| Crystal | Functional | Remark | Thermochemical onset at 0 K [eV] |
|---|---|---|---|
| gas-phase dissociative electron attachment e⁻ + PMe2(iPr) → PMe(iPr) + CH3⁻ | B2GP-PLYP-D3(BJ)//ωB97X-D3(BJ) | not checked against measurements | 3.10 |